DFT results

| compound | space group | case | theory | remark | result |
|---|---|---|---|---|---|
| Ba2Pt3ZnSi4 | C222 | barium-site strontium, 1 of 6 replaced | r²SCAN | - | density of states within about 0.4 eV of the Fermi energy 0.426 states/eV per atom |
| ZrNbRu2 | P4/mmm | zirconium-site molybdenum, 1 of 8 replaced | r²SCAN | - | density of states within about 0.4 eV of the Fermi energy 0.557 states/eV per atom |
| Sr2Pt3PdSi4 | P-4m2 | neutral strontium on the platinum site (4-fold site), supercell size: 30 atoms | PBEsol | - | density of states within about 0.4 eV of the Fermi energy 0.442 states/eV per atom |
| rocksalt CdSe | - | selenium-site silicon, 1 of 16 replaced | PBEsol | doubtful: the average over energy may be far from the value at the Fermi level itself, and can even change the other way | density of states within about 0.4 eV of the Fermi energy 0.284 states/eV per atom |
| V4W3Mn | P4/mmm | neutral vacant tungsten site (8-fold site), supercell size: 32 atoms | PBEsol | - | density of states within about 0.4 eV of the Fermi energy 0.795 states/eV per atom |
| Ti2TaSi6 | C222 | tantalum-site vanadium, 1 of 4 replaced | r2SCAN+SOC | - | density of states within about 0.4 eV of the Fermi energy 0.307 states/eV per atom |
| L21 FeCo2Ge | - | germanium-site tin, 1 of 8 replaced | PBEsol | - | density of states within about 0.4 eV of the Fermi energy 1.107 states/eV per atom; spin polarization near the Fermi level -65.60 %; total spin magnetic moment of the cell 43.35 Bohr magnetons; highest spin magnetic moment among all atomic sites 2.819 Bohr magnetons |
| Ti6AuAs2 | P31m | neutral vacant titanium site (11-fold site), supercell size: 27 atoms | mBEEF | doubtful: a label or description may not fit the structure that was computed | density of states within about 0.4 eV of the Fermi energy 0.860 states/eV per atom |
| Ca9In4N | P-1 | neutral native nitrogen interstitial, supercell size: 28 atoms | N12 | - | density of states within about 0.4 eV of the Fermi energy 0.626 states/eV per atom |
| NiAgAl3 | P3m1 | neutral silver on the nickel site, supercell size: 45 atoms | optB88-vdW | - | density of states within about 0.4 eV of the Fermi energy 0.231 states/eV per atom |
| Ti7VMo4Co4 | Amm2 | middle pair | HSE12s | - | density of states within about 0.4 eV of the Fermi energy 0.420 states/eV per atom |
| TaNb2Mn3 | P4/mmm | neutral H interstitial, 24-atom cell | MS1 | - | density of states within about 0.4 eV of the Fermi energy 0.344 states/eV per atom |
| CrB-type ScSi | - | - | LDA | - | density of states within about 0.4 eV of the Fermi energy 0.525 states/eV per atom |
| Ti2Pd3In | P-3m1 | - | GAM | - | density of states within about 0.4 eV of the Fermi energy 1.193 states/eV per atom |
| NbRhCo4 | F-43m | neutral interstitial hydrogen atom, supercell size: 24 atoms | HSE06 | - | density of states within about 0.4 eV of the Fermi energy 0.317 states/eV per atom; spin polarization near the Fermi level -38.00 %; total spin magnetic moment of the cell 30.6 Bohr magnetons; highest spin magnetic moment among all atomic sites 2.131 Bohr magnetons |
| Ta3VIr2Co4 | Amm2 | - | r²SCAN | - | density of states within about 0.4 eV of the Fermi energy 0.828 states/eV per atom; energy of mixing ΔE_mix (reference states: Ta2IrCo2 and V2IrCo2, both in space group P4/mbm) 14.06 meV per atom |